DFT results

MACE-MPA-0 (machine-learned potential) gives AlZnPdY [F-43m, cubic] a formation energy of -0.61 eV per atom. DFT-LDA predicts that RuCo2Ag [P3m1] (remark: doubtful: it includes the strain energy of another functional's geometry) has a formation energy of 0.36 eV per atom. DFT-LDA gives PbZnSe2 [R-3m] a formation energy of -0.42 eV per atom. GGA-PBE gives LiBS2 [R3m] a formation energy of -0.53 eV per atom. GGA-PBE gives AlCo2O4 [Fd-3m, cubic] a formation energy of -1.52 eV per atom. MACE-MPA-0 (machine-learned potential) predicts that Ge2SnN4 [P21/m] has a formation energy of 0.02 eV per atom. r2SCAN+D3(BJ) predicts that ferruccite (NaBF4) [Cmcm, orthorhombic] (remark: doubtful: it includes the strain energy of another functional's geometry) has a formation energy of -3.17 eV per atom. Experiment gives NaBF4 (Cmcm) a formation enthalpy of -1844.7 kJ/mol, or -3.1865 eV/atom (298 K). GGA-PBE gives Si3GePd2 [F222, orthorhombic] a formation energy of -0.01 eV per atom.